DFT results

Calculations on SrLa4Au5 intermetallic [P4/mmm] with DFT (r2SCAN) yield a minimum La–Au interatomic distance of 3.18 Å and a minimum Sr–Au interatomic distance of 3.39 Å. Calculations on the actinium zinc tantalum oxide AcZnTaO5 [C2/c] with DFT (r2SCAN) yield a minimum Zn–O interatomic distance of 1.94 Å, a minimum Ta–O interatomic distance of 1.96 Å and a minimum Ac–O interatomic distance of 2.56 Å. Calculations on Rb3TlNp2Se6 [C2/m] with r2SCAN+rVV10 yield a minimum Np–Se interatomic distance of 2.68 Å, a minimum Tl–Se interatomic distance of 3.19 Å and a minimum Rb–Se interatomic distance of 3.29 Å. Calculations on Mg2Ni2AgZn5 intermetallic [P4/mbm] with DFT (r2SCAN) yield a minimum Ni–Zn interatomic distance of 2.42 Å, a minimum Mg–Ni interatomic distance of 2.56 Å and a minimum Ag–Zn interatomic distance of 2.73 Å. Calculations on the indium hafnium iridium oxide InHfIrO6 [P4_2nm] with DFT (r2SCAN) yield a minimum Ir–O interatomic distance of 1.92 Å, a minimum Hf–O interatomic distance of 2.07 Å and a minimum In–O interatomic distance of 2.12 Å. Calculations on the lithium thallium strontium fluoride LiTlSrF6 [P312] with DFT (r2SCAN) yield a minimum Li–F interatomic distance of 2.05 Å, a minimum Tl–F interatomic distance of 2.17 Å and a minimum Sr–F interatomic distance of 2.44 Å. Calculations on TaRh4Al5 [P4/mmm] with DFT (r2SCAN) yield a minimum Rh–Al interatomic distance of 2.57 Å and a minimum Ta–Al interatomic distance of 2.86 Å. With DFT (r2SCAN), we obtain for NiPd4 intermetallic [R-3m] a minimum Ni–Pd interatomic distance of 2.57 Å and a shortest Pd–Pd bond length of 2.74 Å. Calculations on Ca5Pb3 [P63/mcm] with DFT (r2SCAN) yield a minimum Ca–Pb interatomic distance of 3.22 Å. With r2SCAN+rVV10, we obtain for N1 Sb1 Zn1 [Cm] a shortest N–N bond length of 1.10 Å, a shortest Zn–Zn bond length of 2.60 Å and a minimum Zn–Sb interatomic distance of 2.67 Å. With DFT (r2SCAN), we obtain for SrTaIr [P4/nmm] a minimum Ta–Ir interatomic distance of 2.57 Å and a minimum Sr–Ta interatomic distance of 3.49 Å. Calculations on Na2Sc2NpSe6 [C2/m] with r2SCAN+rVV10 yield a minimum Sc–Se interatomic distance of 2.72 Å, a minimum Np–Se interatomic distance of 2.81 Å and a minimum Na–Se interatomic distance of 2.95 Å.